{"compound": "SiO₂(101) (α-cristobalite, single SiOH: 4.9 nm⁻²)", "system": "C atom (in C4H13HfN2O; bonded to 3 H and N; C-N 1.47 Å; one of 3 alike) of the adsorbed product of the step O-Hf(C5H5)(NMe2)2* + H2O → O-Hf(NMe2)2(OH)* + CpH (earlier: HfCp(NMe2)3 binds at O-H and loses NMe2 as HNMe2), at a coverage of 0.61/nm²", "method": "PBEsol ΔSCF on r2SCAN+rVV10 geometries", "remark": "its lab check passed, but had no case like this; the product may have lower forms", "core-level C 1s binding energy (from the vacuum level of the adsorbate-free surface, calibrated to one measured line) [eV]": 290.96}